Relaxed structures from a DFT study of a regular As-As bond near the interface of Al2O3 on As-terminated In0.5Ga0.5As(001)

They can include metastable forms and reference structures, such as a clean host or a free molecule. Learned potentials proposed many of the starting structures, and made any amorphous part.

A reaction's end (Al58As56Ga24H7In24NO81), relaxed in r2SCAN:
251
Lattice="11.849 0 0 0 11.7451 0 -0.5169 -0.4714 31.2563" pbc="T T T"
As 7.962 2.125 0.206
As 4.165 4.738 0.213
As 0.92 0.739 0.254
As 8.129 7.764 0.277
As 10.672 4.867 0.408
H 5.271 5.766 0.393
As 0.696 6.531 0.503
As 9.623 9.723 0.638
As 3.488 9.383 0.674
In -0.026 2.785 1.564
In 5.819 8.748 1.566
Ga 2.668 11.5 1.62
Ga 8.548 0.037 1.726
In 5.755 2.959 1.663
Ga 2.649 5.743 1.906
Ga 9.029 5.957 1.867
In 11.718 8.636 1.884
As 4.14 1.33 3
As 10.104 1.411 3.101
As 7.414 4.43 3.102
As 4.217 7.212 3.184
As 7.29 10.2 3.206
As 1.451 4.133 3.293
As 1.417 10.154 3.307
As 10.169 7.305 3.51
In 5.686 -0.058 4.628
Ga 8.715 2.849 4.567
Ga 2.886 2.74 4.663
In 5.752 5.732 4.68
Ga 2.835 8.661 4.666
In 11.609 11.641 4.657
In 11.753 5.662 4.768
Ga 8.688 8.767 4.759
As 1.462 1.302 6.106
As 7.357 1.376 6.066
As 4.214 4.212 6.148
As 10.06 4.238 6.144
As 7.336 7.227 6.146
As 4.154 10.175 6.127
As 1.493 7.201 6.152
As 10.079 10.189 6.19
Ga 8.706 -0.081 7.573
In 5.808 2.785 7.635
In 11.719 2.783 7.568
Ga 2.844 5.717 7.569
Ga 8.722 5.753 7.595
In 5.754 8.709 7.593
In 11.708 8.668 7.604
Ga 2.792 11.603 7.618
As 10.11 1.326 9.027
As 1.461 4.279 9.016
As 4.193 7.183 9.027
As 7.366 10.175 9.031
As 4.185 1.321 9.086
As 7.381 4.287 9.091
As 10.096 7.204 9.074
As 1.449 10.13 9.096
In 5.8 -0.146 10.55
In 11.67 -0.139 10.536
Ga 2.824 2.846 10.496
Ga 8.784 2.794 10.491
In -0.146 5.698 10.514
In 5.758 5.754 10.55
Ga 2.845 8.623 10.502
Ga 8.707 8.702 10.506
As 1.426 1.408 11.921
As 7.434 1.344 11.969
As 10.144 4.194 11.989
As 4.175 4.282 12.036
As 1.49 7.138 11.957
As 7.356 7.227 11.995
As 4.243 10.054 11.96
As 10.049 10.156 11.998
Ga 2.848 -0.111 13.212
In -0.173 8.594 13.317
In 5.863 2.823 13.426
Ga 8.736 5.688 13.35
Ga 8.738 -0.087 13.522
Ga 2.792 5.72 13.541
In -0.11 2.787 13.559
In 5.813 8.658 13.583
As 1.355 10.279 14.562
As 4.247 1.241 14.697
As 10.142 7.068 14.76
As 7.437 4.285 14.924
As 4.122 7.208 15.037
As 7.452 10.17 15.017
As 10.152 1.337 15.085
As 1.464 4.225 15.105
Ga 2.699 9.006 16.095
Ga 2.983 2.59 16.288
Ga 8.988 8.616 16.276
In 5.646 -0.194 16.386
In -0.13 11.404 16.41
Ga 8.796 2.902 16.5
In 5.861 5.716 16.458
In 11.547 5.673 16.487
As 0.788 7.925 17.379
H 8.418 0.309 17.749
As 2.036 0.646 17.699
As 7.551 7.289 17.673
As 7.329 1.365 17.782
As 4.59 3.659 17.758
H 4.491 7.99 17.768
As 3.655 10.532 17.817
As 10.754 9.452 17.865
As 10.009 4.402 18.205
H 4.266 6.651 18.647
N 4.46 7.654 18.729
H 1.249 7.743 18.816
H 3.643 8.083 19.163
Al 3.011 4.012 19.452
Al 8.525 5.981 19.735
Al 6.223 7.914 19.66
O 9.545 11.394 19.741
Al -0.171 3.673 19.828
O 1.377 4.667 19.772
O 0.01 1.862 19.937
Al 1.621 1.024 20.094
O 6.72 6.169 20.109
O 6.696 9.613 20.071
Al 7.456 1.683 20.236
O 4.515 0.393 20.334
O 9.319 7.415 20.292
Al 10.381 0.946 20.472
O 9.14 2.241 20.521
O 2.748 2.486 20.507
Al 8.258 10.514 20.472
O 3.768 5.202 20.638
O 6.098 2.755 20.748
Al 4.475 2.008 20.774
Al 5.595 10.892 20.776
O 7.144 0.093 21.012
Al 2.037 5.84 21.081
Al 5.341 5.895 21.153
O 1.259 -0.152 21.306
O 5.176 7.646 21.287
O 8.658 4.93 21.424
O 2.504 7.528 21.42
O 11.132 3.83 21.543
O 0.304 6.38 21.689
Al 9.919 8.182 21.67
Al 9.312 3.347 21.93
O -0.284 8.936 21.909
O 9.072 9.779 21.868
O 4.647 10.141 22.112
O 10.554 0.631 22.249
Al 3.874 8.475 22.178
Al 0.698 10.407 22.403
O 4.352 2.706 22.499
Al 6.167 3.318 22.492
O 1.932 4.771 22.545
O 6.2 5.13 22.527
Al 1.017 7.836 22.454
O 7.792 2.547 22.641
Al 0.119 4.937 22.644
Al 7.965 5.825 22.794
Al 2.695 3.255 22.884
O 9.182 7.149 22.995
O 2.034 9.381 23.016
Al 9.731 10.764 23.19
Al 11.404 1.792 23.31
O 1.228 2.405 23.322
O 10.112 2.971 23.612
Al 4.773 11.039 23.664
O 5.887 0.798 23.755
O 3.984 7.732 23.83
O 11.413 10.673 23.847
O 8.492 -0.02 24.005
Al 7.512 1.452 23.995
O 3.535 0.565 24.197
O 1.126 7.405 24.183
O 6.087 3.214 24.337
O 8.345 4.821 24.283
O 11.417 5.16 24.337
O 7.007 6.897 24.416
O 6.112 10.047 24.414
Al 4.643 1.992 24.487
O 9.01 9.367 24.534
O 3.183 3.309 24.671
Al 8.731 7.637 24.657
Al 2.53 8.603 24.667
Al 9.936 4.247 24.861
Al 5.291 7.188 24.867
O 3.742 10.001 24.913
O -0.058 1.359 25.003
Al 6.656 4.805 25.012
Al 7.721 10.425 24.982
Al 1.476 2.357 25.256
O 4.999 5.49 25.311
Al -0.161 -0.325 25.418
Al 0.726 6.134 25.365
Al 3.007 -0.275 25.738
O 7.901 1.677 25.776
Al 3.525 4.635 25.859
O 2.381 5.905 25.975
O 9.548 6.951 25.996
Al 5.316 9.877 26.043
O 1.343 10.727 25.96
O 2.427 1.305 26.349
O 4.925 2.03 26.298
O 0.935 3.645 26.279
O 9.85 3.445 26.426
O 5.287 8.126 26.371
O 2.224 8.445 26.413
O 10.294 0.027 26.497
Al 9.519 1.661 26.593
O 7.115 10.257 26.623
Al 6.567 2.439 26.686
O 6.846 4.202 26.674
O 4.42 11.149 26.922
O 0.242 6.734 26.968
Al 10.521 7.579 27.294
O 11.125 9.267 27.301
Al 1.115 9.563 27.406
O 3.445 3.868 27.494
Al 2.096 6.975 27.541
Al 3.49 2.051 27.581
Al 1.096 3.665 28.011
Al 10.612 10.841 28.021
Al 5.179 7.642 28.096
Al 9.679 3.721 28.275
Al 6.755 4.892 28.295
O 3.813 6.54 28.275
Al 7.694 10.026 28.287
O 9.377 1.94 28.361
O 6.899 2.065 28.357
O 8.436 8.475 28.374
O 0.453 11.147 28.4
O 6.58 6.623 28.454
O 1.841 2.146 28.674
O 11.331 4.117 28.688
O 1.657 5.32 28.726
O 1.739 8.457 28.735
O 9.039 11.134 28.746
Al 4.746 11.244 28.687
O 8.453 4.924 28.751
O 4.689 9.182 28.83
O 4.456 1.361 28.938
O 10.313 6.774 28.888
Al 3.617 4.906 29.003
O 6.545 11.192 29.026
Al 8.428 6.872 29.127
Al 7.984 0.841 29.173
O 5.428 4.129 29.169
O 2.962 11.059 29.209
Al 1.538 0.476 29.384
Al -0.116 5.744 29.363
Al 3.042 9.298 29.625
Al 5.7 2.396 29.66
H 9.539 9.43 30.465

A reaction's end (Al58As56Ga24H7In24NO81), relaxed in r2SCAN:
251
Lattice="11.849 0 0 0 11.7451 0 -0.5169 -0.4714 31.2563" pbc="T T T"
As 0.896 0.742 0.207
As 4.125 4.711 0.221
As 8.083 7.736 0.249
As 7.955 2.087 0.272
As 10.603 4.813 0.395
H 5.233 5.726 0.457
As 0.626 6.48 0.509
As 3.418 9.342 0.648
As 9.556 9.696 0.655
In 11.755 2.741 1.566
In 5.741 8.71 1.565
Ga 2.593 11.46 1.604
In 5.679 2.918 1.691
Ga 8.483 -0.003 1.759
Ga 8.954 5.925 1.845
Ga 2.577 5.701 1.908
In 11.638 8.59 1.89
As 4.043 1.294 3.006
As 10.035 1.378 3.119
As 7.332 4.408 3.107
As 4.123 7.182 3.188
As 7.193 10.17 3.209
As 1.361 4.104 3.296
As 1.328 10.126 3.297
As 10.069 7.269 3.509
Ga 8.622 2.82 4.571
In 5.576 11.647 4.637
Ga 2.779 2.707 4.672
In 5.645 5.694 4.685
Ga 2.728 8.629 4.669
In 11.516 11.597 4.672
In 11.646 5.622 4.769
Ga 8.576 8.732 4.757
As 1.343 1.281 6.117
As 7.238 1.354 6.063
As 7.201 7.216 6.149
As 4.03 10.148 6.134
As 4.089 4.189 6.155
As 9.94 4.219 6.152
As 1.364 7.179 6.152
As 9.95 10.165 6.191
Ga 8.566 -0.107 7.578
In 5.674 2.751 7.638
In 11.583 2.753 7.581
Ga 2.701 5.69 7.573
Ga 8.577 5.737 7.588
In 11.562 8.636 7.606
In 5.608 8.68 7.619
Ga 2.662 11.576 7.623
As 9.954 1.31 9.035
As 1.309 4.264 9.03
As 4.019 7.162 9.044
As 7.205 10.171 9.049
As 4.037 1.302 9.091
As 7.225 4.282 9.081
As 9.925 7.193 9.073
As 1.291 10.114 9.085
In 11.519 -0.16 10.533
Ga 2.669 2.819 10.505
Ga 8.616 2.792 10.481
In 11.517 5.682 10.508
Ga 2.64 8.595 10.511
Ga 8.528 8.684 10.52
In 5.632 -0.156 10.584
In 5.583 5.722 10.553
As 1.255 1.395 11.928
As 7.242 1.396 11.976
As 9.961 4.185 11.996
As 1.244 7.141 11.978
As 7.149 7.215 12.003
As 4.037 10.03 11.951
As 9.884 10.151 11.988
As 3.998 4.259 12.051
Ga 2.649 -0.147 13.222
Ga 8.515 5.655 13.342
In 11.427 8.58 13.394
Ga 8.572 -0.055 13.461
In 5.675 2.836 13.51
Ga 2.572 5.701 13.507
In 11.574 2.794 13.56
In 5.558 8.623 13.595
As 1.148 10.261 14.605
As 4.074 1.175 14.704
As 9.811 7.062 14.809
As 7.247 10.212 14.881
As 7.214 4.369 15.019
As 3.846 7.145 15.025
As 9.981 1.356 15.074
As 1.294 4.209 15.131
Ga 2.521 8.971 16.116
Ga 2.816 2.498 16.303
Ga 8.527 8.6 16.281
In 11.367 5.721 16.429
In 11.519 11.426 16.449
In 5.491 11.455 16.393
Ga 8.577 2.882 16.469
In 5.552 5.761 16.592
As 0.386 8.036 17.367
As 6.445 8.034 17.499
H 8.368 0.254 17.706
As 1.926 0.513 17.727
As 4.549 3.505 17.667
As 7.249 1.281 17.796
As 10.317 9.488 17.768
As 3.577 10.366 17.848
H 2.471 6.461 18.143
As 9.984 4.425 18.258
H 0.588 7.805 18.847
H 3.828 6.857 18.929
N 2.813 6.868 19.013
H 2.572 7.856 18.984
Al 3.103 3.87 19.461
O 9.697 -0.212 19.73
O 1.484 4.556 19.725
Al -0.091 3.718 19.848
O 6.954 5.889 19.837
Al 6.982 7.843 19.842
O 0.083 1.931 19.939
Al 8.706 5.716 19.971
Al 1.643 1.006 20.095
Al 7.537 1.724 20.221
O 7.003 9.634 20.171
O 4.679 0.304 20.375
O 8.861 7.491 20.391
Al 10.474 1.069 20.51
O 9.199 2.344 20.536
O 2.855 2.368 20.507
Al 8.453 10.644 20.48
O 3.97 5.04 20.589
O 6.153 2.755 20.745
Al 4.562 1.911 20.834
Al 2.258 5.958 20.815
Al 5.81 10.845 20.801
Al 5.571 5.731 20.904
O 7.295 0.155 21.046
O 5.527 7.51 21.084
O 1.239 -0.136 21.32
O 0.485 6.445 21.498
O 2.77 7.55 21.533
O 11.235 3.868 21.58
O 8.828 4.978 21.612
Al 9.944 8.237 21.656
O -0.21 8.898 21.863
O 9.229 9.868 21.868
Al 9.413 3.342 22.024
Al 4.277 8.309 22.088
O 4.86 10.028 22.102
O 10.603 0.764 22.283
O 2.091 4.849 22.408
O 6.33 5.137 22.435
Al 1.192 7.852 22.409
Al 0.723 10.4 22.414
O 4.437 2.684 22.522
Al 6.242 3.339 22.479
Al 0.306 5.047 22.551
O 7.868 2.582 22.668
Al 2.809 3.357 22.875
Al 8.01 5.912 22.931
O 9.372 7.176 22.995
O 1.999 9.421 23.103
Al 9.801 10.86 23.218
Al -0.336 1.892 23.325
O 1.338 2.511 23.338
Al 4.859 10.995 23.644
O 5.955 0.776 23.738
O 10.176 3.01 23.678
O 4.213 7.741 23.793
O -0.385 10.734 23.84
O 8.549 0.04 24.022
Al 7.549 1.493 24.019
O 1.322 7.283 24.101
O 3.607 0.537 24.162
O 7.177 7.088 24.24
O 6.169 3.174 24.327
O -0.309 5.178 24.267
O 8.395 4.87 24.399
O 6.213 10.052 24.428
Al 4.706 1.962 24.461
O 9.123 9.458 24.537
Al 8.89 7.737 24.625
Al 2.662 8.574 24.594
O 3.312 3.364 24.67
Al 5.504 7.214 24.849
Al 10.054 4.312 24.889
O 3.841 9.99 24.901
O 0.059 1.409 24.997
Al 7.802 10.477 25.002
Al 6.769 4.632 25.128
Al 1.582 2.418 25.24
O 5.221 5.509 25.324
Al 0.899 6.059 25.322
Al -0.069 -0.27 25.406
Al 3.081 -0.277 25.71
O 7.954 1.672 25.819
Al 3.71 4.659 25.87
O 2.559 5.918 25.968
O 9.641 6.978 25.962
Al 5.397 9.883 26.043
O 1.417 10.764 25.959
O 2.519 1.334 26.307
O 5.001 1.987 26.285
O 1.029 3.724 26.254
O 2.297 8.453 26.344
O 9.933 3.471 26.446
O 5.42 8.127 26.372
O 10.386 0.065 26.495
Al 9.583 1.686 26.612
O 7.191 10.305 26.638
Al 6.619 2.328 26.789
O 6.892 4.088 26.776
O 0.365 6.705 26.9
O 4.475 11.138 26.926
Al 10.665 7.552 27.238
O 11.2 9.26 27.269
Al 1.193 9.568 27.354
O 3.575 3.873 27.492
Al 2.203 6.995 27.493
Al 3.558 2.053 27.569
Al 1.158 3.681 27.998
Al 10.682 10.835 28.003
Al 5.267 7.639 28.097
Al 9.75 3.728 28.306
O 3.895 6.543 28.278
Al 7.748 10.041 28.302
O 9.428 1.956 28.38
Al 6.813 4.852 28.367
O 6.646 6.586 28.435
O 8.442 8.481 28.401
O 0.523 11.135 28.385
O 6.949 2.027 28.456
O 1.898 2.15 28.636
O -0.442 4.123 28.698
O 1.735 5.319 28.719
O 1.814 8.454 28.675
O 9.111 11.137 28.745
Al 4.8 11.233 28.694
O 8.525 4.933 28.76
O 10.398 6.778 28.834
O 4.744 9.174 28.83
O 4.503 1.356 28.934
Al 3.674 4.911 29.015
Al 8.49 6.87 29.1
O 6.597 11.182 29.058
Al 8.059 0.826 29.24
O 3.02 11.059 29.223
O 5.484 4.116 29.252
Al 1.589 0.476 29.369
Al -0.034 5.755 29.356
Al 3.088 9.29 29.611
Al 5.722 2.371 29.731
H 9.472 9.443 30.488

A reaction's end (Al58As56Ga24H7In24NO81), relaxed in r2SCAN:
251
Lattice="11.849 0 0 0 11.7451 0 -0.5169 -0.4714 31.2563" pbc="T T T"
As 0.925 0.732 0.238
As 7.961 2.098 0.221
As 4.172 4.729 0.218
As 8.112 7.737 0.263
As 10.65 4.846 0.414
H 5.277 5.754 0.418
As 0.681 6.507 0.508
As 9.598 9.699 0.638
As 3.475 9.36 0.657
In 11.809 2.764 1.562
In 5.802 8.727 1.56
Ga 2.656 11.479 1.611
Ga 8.529 0.018 1.728
In 5.742 2.944 1.661
Ga 2.636 5.726 1.902
Ga 9.005 5.948 1.867
In 11.697 8.619 1.878
As 4.116 1.322 3
As 10.084 1.399 3.103
As 7.389 4.422 3.109
As 4.19 7.204 3.187
As 7.26 10.191 3.206
As 1.427 4.124 3.294
As 1.393 10.142 3.301
As 10.141 7.3 3.512
In 5.657 -0.064 4.628
Ga 8.691 2.844 4.566
Ga 2.858 2.733 4.663
In 5.721 5.724 4.683
Ga 2.807 8.655 4.666
In 11.586 11.63 4.656
In 11.724 5.655 4.764
Ga 8.657 8.767 4.756
As 1.425 1.304 6.11
As 7.321 1.379 6.068
As 10.023 4.244 6.147
As 7.292 7.24 6.147
As 4.118 10.177 6.129
As 4.172 4.215 6.154
As 1.454 7.202 6.155
As 10.04 10.195 6.194
Ga 8.665 -0.072 7.579
In 5.771 2.792 7.635
In 11.678 2.787 7.569
Ga 2.798 5.719 7.575
Ga 8.675 5.766 7.587
In 5.714 8.721 7.605
In 11.667 8.672 7.601
Ga 2.756 11.608 7.617
As 10.059 1.346 9.038
As 1.405 4.29 9.03
As 4.141 7.193 9.033
As 4.137 1.337 9.088
As 7.331 4.311 9.091
As 10.039 7.221 9.07
As 1.401 10.143 9.092
As 7.314 10.201 9.05
In 11.629 -0.121 10.53
Ga 8.73 2.827 10.492
Ga 2.775 2.856 10.5
In 11.621 5.706 10.513
Ga 2.783 8.631 10.497
Ga 8.658 8.722 10.51
In 5.752 -0.105 10.571
In 5.703 5.769 10.558
As 1.367 1.43 11.932
As 1.394 7.161 11.948
As 4.179 10.072 11.949
As 7.364 1.425 11.992
As 10.067 4.221 12.023
As 4.118 4.291 12.044
As 7.309 7.241 12.001
As 10.003 10.189 11.998
Ga 2.781 -0.107 13.207
In 11.605 8.621 13.34
Ga 8.632 5.688 13.402
Ga 8.708 -0.007 13.486
In 5.826 2.91 13.507
Ga 2.7 5.73 13.498
In -0.172 2.813 13.572
In 5.771 8.697 13.557
As 1.286 10.303 14.587
As 4.2 1.242 14.672
As 10.052 7.091 14.79
As 4.008 7.252 14.935
As 7.417 10.268 14.949
As 10.09 1.394 15.128
As 1.404 4.235 15.134
As 7.272 4.455 15.073
Ga 2.675 9.018 16.081
Ga 8.947 8.737 16.226
Ga 2.909 2.523 16.278
In 5.615 -0.141 16.397
In -0.183 11.44 16.445
Ga 8.638 2.953 16.49
In 11.511 5.739 16.502
In 5.412 5.822 16.644
H 6.048 8.876 17.156
As 0.747 7.977 17.398
As 7.053 7.786 17.473
As 2.025 0.564 17.72
As 4.563 3.489 17.743
H 8.431 0.351 17.777
As 7.313 1.375 17.848
As 3.683 10.457 17.823
As 10.68 9.459 17.875
H 3.256 6.502 18.221
As 9.924 4.515 18.264
H 4.166 7.836 18.374
N 4.188 6.822 18.461
H 1.195 7.799 18.837
Al 2.941 3.879 19.413
O 9.662 -0.254 19.732
O 1.347 4.622 19.735
O 6.774 5.923 19.83
O 0.025 1.937 19.907
Al -0.218 3.728 19.87
Al 8.517 5.688 20.01
Al 5.009 6.133 19.978
Al 6.976 7.904 19.956
Al 1.594 1.017 20.086
O 6.932 9.69 20.137
Al 7.48 1.784 20.32
O 4.616 0.378 20.375
Al 10.432 1.043 20.507
O 9.178 2.339 20.54
O 2.758 2.405 20.502
O 8.741 7.468 20.459
Al 8.381 10.682 20.509
O 3.724 5.065 20.556
Al 4.499 1.996 20.808
O 6.091 2.831 20.751
Al 5.717 10.889 20.796
O 5.381 7.621 20.934
Al 2.09 5.793 21.044
O 7.222 0.181 21.056
O 1.167 -0.158 21.268
O 2.632 7.469 21.416
O 11.143 3.849 21.606
O 8.706 4.951 21.621
O 0.365 6.372 21.613
Al 9.866 8.221 21.694
O -0.285 8.877 21.842
O 9.145 9.851 21.871
Al 4.135 8.309 22.02
Al 9.341 3.325 22.053
O 4.755 10.034 22.063
O 10.55 0.726 22.277
Al 1.094 7.83 22.398
Al 0.669 10.38 22.377
O 4.372 2.707 22.517
Al 6.174 3.403 22.488
O 1.962 4.766 22.533
O 7.789 2.536 22.618
Al 0.165 4.98 22.661
Al 2.736 3.278 22.937
O 6.384 5.083 22.954
Al 7.988 5.896 23.014
O 9.343 7.163 23.036
O 1.967 9.377 23.023
Al 9.736 10.823 23.236
Al 11.438 1.825 23.36
O 1.266 2.421 23.36
Al 4.78 10.953 23.629
O 5.87 0.698 23.711
O 10.127 2.976 23.694
O 4.129 7.72 23.724
O 11.425 10.701 23.82
O 8.463 0.019 23.985
Al 7.444 1.474 24.005
O 1.235 7.303 24.107
O 3.521 0.502 24.162
O 7.154 7.127 24.321
O 6.152 3.007 24.366
O -0.377 5.152 24.359
O 6.142 10.002 24.406
Al 4.651 1.892 24.477
O 8.43 4.872 24.462
O 9.087 9.464 24.532
Al 2.603 8.552 24.58
O 3.245 3.294 24.7
Al 8.85 7.738 24.674
Al 5.428 7.177 24.796
Al 10.004 4.252 24.95
Al 6.654 4.649 24.901
O 3.77 9.954 24.881
O -0.02 1.35 25.029
Al 7.727 10.455 24.976
Al 1.512 2.342 25.283
O 5.094 5.49 25.302
Al -0.131 -0.337 25.413
Al 0.808 6.111 25.356
Al 3.025 -0.321 25.717
O 7.922 1.619 25.805
Al 3.627 4.63 25.868
O 2.453 5.872 25.973
O 9.628 7.011 26.002
Al 5.343 9.831 26.025
O 1.362 10.707 25.951
O 2.46 1.267 26.344
O 4.942 1.93 26.297
O 0.964 3.629 26.299
O 5.322 8.082 26.334
O 2.248 8.41 26.34
O 10.327 0 26.499
O 9.903 3.399 26.482
Al 9.533 1.626 26.619
O 6.821 4.13 26.638
O 7.139 10.232 26.617
Al 6.576 2.375 26.692
O 4.428 11.086 26.909
O 0.31 6.703 26.963
Al 10.604 7.558 27.308
O 11.175 9.245 27.314
Al 1.162 9.535 27.369
O 3.517 3.838 27.487
Al 2.161 6.961 27.509
Al 3.524 2.019 27.571
Al 1.124 3.635 28.029
Al 10.654 10.82 28.028
Al 5.226 7.606 28.06
Al 6.78 4.843 28.246
Al 9.714 3.676 28.317
O 3.856 6.511 28.262
Al 7.721 10.002 28.281
O 9.405 1.896 28.397
O 6.928 2.04 28.369
O 6.62 6.578 28.415
O 8.445 8.45 28.399
O 0.499 11.127 28.397
O 1.886 2.12 28.673
O 11.368 4.082 28.726
O 8.477 4.889 28.726
O 1.703 5.28 28.735
O 1.806 8.437 28.687
O 9.071 11.102 28.746
Al 4.78 11.22 28.671
O 4.736 9.142 28.813
O 4.489 1.332 28.932
O 10.353 6.74 28.882
Al 3.657 4.879 28.997
O 6.575 11.172 29.021
Al 8.446 6.83 29.098
Al 8.009 0.808 29.184
O 5.465 4.11 29.182
O 3.008 11.033 29.216
Al 1.579 0.449 29.379
Al -0.068 5.718 29.363
Al 3.092 9.269 29.607
Al 5.725 2.374 29.66
H 9.508 9.419 30.466
